Computed values

r2SCAN run on Ti-Co-Al compound TiCo₆Al₅ (Cmmm, No. 65), (010) slab, 12.0-Å-thick slab finished: mean nearest-neighbour distance = 2.421 Å, geometric slab thickness excluding atomic radii = 10.26 Å, shortest interatomic contact = 2.354 Å
HSE06 run on Sr-Ni-Ga compound SrNi₄Ga₂ (I4/mcm, No. 140), (101) slab, 10.5-Å-thick slab (remark: doubtful: it includes the strain energy of another functional's geometry) finished: surface formation energy = 1.21 J/m2
HSE06 run on Ta-W compound Ta₂W₃ (P4/mmm, No. 123), (001) slab, 8.0-Å-thick slab finished: E_vac − EF = 4.06 eV
PBEsol run on rocksalt cerium monoxide (001) surface, 7.4-Å-thick slab finished: surface formation energy = 1.28 J/m2